Task: estimate the r2SCAN+rVV10 result for Mg-Sn co-doped h-BN-like GaN (16.7% Mg, 16.7% Sn of cation sites), constrained to be planar (no applied stress, one SQS realization with cell contents Ga32Mg8Sn8N48).
Answer: volume per cation site 23.41 Å³ and c/a ratio 1.363

Q: What does LDA on r2SCAN+rVV10 geometries give for an isolated slab with 6 metal-atom layers built from bulk P21/c ZrO2 in the (111) orientation (bare, 1 Al_Zr + 1 H_i per 49 Å² cell, dopants in the second cation layer) (remark: not checked against measurements)?
A: The solution energy (taking up corundum and H2O and giving off monoclinic ZrO2) is 0.593 eV per Al and the change on doping in the vacuum-level step (face near the dopants minus far face) is 0.21 eV.

Task: estimate the r2SCAN ΔSCF on r2SCAN+rVV10 geometries result for a surface Al atom (bonded to 7 Al, and to Cl and Ta of the adsorbate; 0.3 Å above the adsorbate-free surface's top heavy atom) beside intact adsorbed TaCl5 on clean Al(111) (adsorbate coverage of 0.91 per nm²) (remark: its lab check passed, but had no case like this).
Answer: core-level Al 2p3/2 binding energy (from the Fermi level, calibrated to one measured line) 73.14 eV, core-level Al 2p3/2 binding-energy shift (relative to the substrate's own line) 0.49 eV, initial-state part of the Al 2p3/2 shift (relative to the substrate's own line) 0.46 eV and final-state (screening) part of the Al 2p3/2 shift (relative to the substrate's own line) 0.03 eV

Q: What does r2SCAN+rVV10 give for the band of the antisymmetric N-H stretch of NH2 bonded to Si (2 modes per cell) at the reacting site before the step N-H* + Hf(NEtMe)4 → N-Hf(NEtMe)3* + HNEtMe on (2×1)-reconstructed Si(100) surface with each dimer capped by one NH2 and one H and all NH2 on the same side of the row (A_cell = 1.2 nm²)?
A: The harmonic wavenumber (intensity-weighted mean) is 3568 cm-1, the anharmonic wavenumber (Morse estimate) is 3409 cm-1 and the harmonic wavenumber with D in place of H is 2629 cm-1.

Task: estimate the PBEsol on rescaled r2SCAN geometries result for O interstitial migration in NbC (Fm-3m, no. 225) (in its equilibrium configuration O kicks out a host C atom and occupies its site) (remark: not checked against measurements; reaching this path from the most stable site may cost more).
Answer: migration barrier for diffusion in three dimensions (without zero-point energy) 1.39 eV and migration barrier for diffusion in three dimensions (with zero-point energy from r2SCAN) 1.41 eV

Q: What does PBEsol on HSE06 geometries give for Be on Al's site next to Hf on Al's site in wurtzite AlN (P63mc) (charge -1, spin 1/2, about C1 symmetry)?
A: The net spin on all the Al atoms is 0.34 electrons, the net spin on all the Be atoms is 0.00 electrons, the net spin on all the Hf atoms is 0.32 electrons and the net spin on all the N atoms is 0.34 electrons.

Q: What does PBE0-D3(BJ)/SMD//B3LYP-D4 give for scission of the hafnium–oxygen bond of Hf(OH)3-OY(OH)2(H2O), a cluster model of doped or mixed HfO2, by H3PO4 in water (1 M etchant, 3 more waters treated explicitly, bond from the metal to the incoming group forms first) (remark: this method missed its lab check; in ωB97M-V/SMD it lies below a neighboring minimum, so is no barrier from that side; includes the metal's uptake of water; the metal may hold too few waters; forms with a further bridge, which can be much lower, were left out)?
A: The Gibbs energy of the second transition state relative to the separated reactants (H transfer, 25 °C) is -148.5 kJ/mol.

Q: What does r²SCAN give for an O atom (bonded to 2 In and 2 Zn at 1.97 to 2.19 Å) in amorphous In-Ga-Zn oxide (In:Ga:Zn = 5:1:6) (defect-free, quenched sample 6) (remark: such values missed their lab check; a learned potential made the glass; the sign means little, as η is near 1)?
A: The quadrupole coupling C_Q of ¹⁷O is -2.50 MHz and the field-gradient asymmetry η is 0.94.

Task: estimate the ωB97M-V/SMD//B3LYP-D4 result for the aqueous cleavage of the Si-Si bond of SiF3-SiH2F (a cluster model of silicon) by F⁻ (3 further explicit waters, etchant at 1 mol/L, associative path) (remark: this method missed its lab check; no saddle was found, so a constrained structure stands in for it).
Answer: electronic energy of the first transition state relative to the separated reactants (Si-F forms) -41.0 kJ/mol and electronic energy of the third transition state relative to the separated reactants (Si-Si breaks) -39.1 kJ/mol

Q: What does HSE give for an N vacancy with added 2 H near the interface of Al2O3 on GaN(0001) (0.9 Å into the GaN from interface 2, the N face, (000-1), of GaN against Al2O3) (remark: one site in one model)?
A: The net spin moment (charge state +1) is 0.00 μB.

Task: estimate the HISS result for N_O + H near the interface of amorphous Al2O3 on amorphous InGaZnO4 (at a depth of 0.6 Å in amorphous InGaZnO4 from interface 2) (remark: one site in one model; a metastable level in HSE06; the passivant doesn't stay bonded at the defect; includes a wider rearrangement of the stack; an unsure charge correction; the same calculation in HSE06 missed its lab check).
Answer: transition level above valence band of amorphous InGaZnO4 (+6/+5) 2.39 eV, transition level above valence band of amorphous InGaZnO4 (+5/+4) 1.85 eV and transition level above valence band of amorphous InGaZnO4 (+3/+2) 1.38 eV

Q: What does HISS give for a •Si≡O_3 centre near the polar-face 4H-SiC/SiO2 interface (4.6 Å into the amorphous SiO2 from interface 1, the Si face, (0001), of 4H-SiC against SiO2, total charge 0, reaction: Si-H + H2S → Si-SH + H2) (remark: one path at one site in one model; an end point may not be fully relaxed; not checked against measurements)?
A: The energy of the initial state relative to the neutral passivated site alone and H2S in the gas is 0.40 eV and the energy of the transition state relative to the neutral passivated site alone and H2S in the gas is 2.65 eV.

Q: What does r2SCAN+rVV10 give for the band of the bend of OH bonded to Si (mixed with the Si-O stretch of OH bonded to Si; motion of the slab's own bonds; the 3rd highest in wavenumber of 3 such; one mode per cell) at the reacting site before the step O-Ru(C5H5)(CO)2* + H2O → O-Ru(OH)(CO)2* + CpH (earlier: RuCpEt(CO)2 binds at O-H and loses Et as C2H6) on α-cristobalite SiO2(101) slab bearing 4.9 single silanols (≡Si-OH) per square nanometer of surface (A_cell = 1.6 nm²)?
A: The share of the named motion in the band is 53 %.

Q: What does ωB97X-D3(BJ) give for gaseous Mo(OSiH2OSiH2N(CH3)2)(N(CH3)2)3?
A: The dipole moment is 3.43 D.

Q: What does r²SCAN give for the Sc-vacancy pair (Sc_{Hf}–V_{O}) in HfO2 (Pca21, no. 29) (most favourable atomic arrangement for each defect charge) (remark: not checked against measurements)?
A: The relaxation volume (charge 0) is -0.6 Å³.

Task: estimate the harmonic transition-state theory on RPBE//rev-vdW-DF2 result for the reaction Rh(cyclo[CCH2CH2CHCHCH2CH2CH])(EtCp)* → Rh(EtCp)* + cyclo[CCH2CH2CHCHCH2CH2CH]* on Rh(100) (remark: an adsorbate's ring lies on the surface, and has nearly left its metal; a much lower path may exist; DFT didn't follow the whole path; the saddle is mainly another motion than the bond's breaking).
Answer: log10 of the forward rate constant in s⁻¹ (200 °C) -6.2, log10 of the forward rate constant in s⁻¹ (300 °C) -2.8 and log10 of the forward rate constant in s⁻¹ (400 °C) -0.4

Task: estimate the RPBE//r2SCAN+rVV10 result for the reaction 1/2 O2(g) → O(surface) on Ge(111), with one H on each top Ge atom, after adsorbing 14.4 O per nm² (1.25 nm² cell) (remark: r2SCAN+rVV10 missed its lab check on metals; a rebuilt layer, which a real surface needn't reach).
Answer: mean reaction energy (from zero up to this coverage) -2.13 eV and mean reaction energy (from 7.2 per nm² up to this coverage) -1.96 eV

Task: estimate the PBEsol on HSE06 geometries result for the In-Li pair (In_{Ga}–Li_{Ga}) in wurtzite GaN (charge -1, spin 1/2, about Cs symmetry, nucleus: Ga with 4 N at 1.88 to 1.97 Å, 3.85 Å from the atom with the most spin, mean of 2 alike) (remark: the isotropic part lacks core polarization).
Answer: isotropic ⁶⁹Ga hyperfine coupling a -16.6 MHz and axial ⁶⁹Ga hyperfine coupling b (A∥ = a + 2b) 0.44 MHz

Task: estimate the r²SCAN result for an O atom (bonded to 1 In, 1 Ga and 1 Zn; 3.22 Å from the defect) at an O vacancy holding one H (charge +1; as H on metal; the missing O was bonded to 1 In, 1 Ga and 1 Zn; nearest metals Ga at 1.9 Å, In at 2.1 Å, Zn at 2.2 Å, Ga at 3.5 Å and Zn at 3.6 Å) in amorphous In-Ga-Zn oxide (In:Ga:Zn = 1:4:1) (remark: not checked against measurements; a learned potential made the glass; without the cell's charged background, about 0.2 eV higher per unit of positive charge; with the core hole its sign may differ).
Answer: initial-state O 1s binding-energy shift (relative to its element's mean in the defect-free film) -0.28 eV and initial-state O 1s binding-energy shift (relative to the same atom without the defect) 0.22 eV

Q: What does LAK ΔSCF on r2SCAN geometries give for an O atom (neighbours Ga at 1.88 Å (which has 4 O), Ga at 1.91 Å (4 O), Zn at 1.91 Å (3 O); 2.35 Å from the defect) at an O vacancy (charge +2; the missing O was bonded to 1 Ga and 3 Zn; nearest metals Ga at 2.1 Å, Zn at 2.2 Å, Zn at 2.3 Å, Zn at 2.4 Å and Zn at 3.7 Å) in amorphous GaZnO_x (Ga/Zn = 1/1) (remark: not checked against measurements; a learned potential made the glass; without the cell's charged background, about 0.2 eV higher per unit of positive charge)?
A: The core-level O 1s binding-energy shift (relative to its element's mean in the defect-free film) is 0.77 eV.

Task: estimate the r²SCAN result for V_P at the In core of the perfect 60° dislocation in InP (F-43m, no. 216) (Burgers vector 1/2⟨110⟩, line along ⟨110⟩, glide plane (111), core structure: glide set, with a 5/7 ring and a single period, one defect per 16.7 Å of line) (remark: this method missed its lab check in Si; includes the potential of a charged line, which depends on the cell).
Answer: binding energy to the dislocation (positive if they attract, charge +1) 1.04 eV and binding energy to the dislocation (positive if they attract, charge -1) 1.69 eV

Task: estimate the r²SCAN result for an O atom (bonded to 1 In, 1 Ga and 1 Zn at 1.83 to 2.13 Å) in amorphous In-Ga-Zn-O (In:Ga:Zn = 3:2:1) (pristine structure from quench run 3) (remark: such values missed their lab check; a learned potential made the glass).
Answer: quadrupole coupling C_Q of ¹⁷O 5.09 MHz and field-gradient asymmetry η 0.60

Task: estimate the rev-vdW-DF2 result for CCHCHCHCHC(ads) on N-precovered Ir(111) with an N areal density of 3.9 × 10^14 cm⁻² (lateral cell area: 1.03 nm²) (remark: the layer rearranges into a higher form than its reference, and a lower one may exist).
Answer: shortest bond from adsorbate C to surface Ir 2.00 Å and longest C-C bond length within the adsorbate 1.49 Å

Task: estimate the r2SCAN+rVV10 result for NO adsorbate on θ-TaN(0001) with 100% NH occupancy of the next N layer sites (molecular adsorbate, areal density 1.12 nm⁻²) (remark: an idealized termination; a bond of the surface opens).
Answer: deformation energy of the surface 1.65 eV, deformation energy of the adsorbate 0.46 eV, interaction energy of the deformed adsorbate and surface -2.73 eV, nonlocal dispersion term of the adsorption energy -0.19 eV, zero-point energy change on adsorption 0.08 eV and highest harmonic wavenumber of the adsorbate 1306 cm-1